crystal & space group & theory & arithmetic mean of the Voigt and Reuss shear moduli [GPa] & Hill-averaged Young's modulus [GPa] & elastic stiffness c11 [GPa] & elastic stiffness c12 [GPa] & elastic stiffness c13 [GPa] & elastic stiffness c33 [GPa] \\
\hline
Ni4PdPt3 & I4/mmm & EAM (force field) & 56.80 & 156.3 & 294.2 & 148.3 & 191.1 & 236.1 \\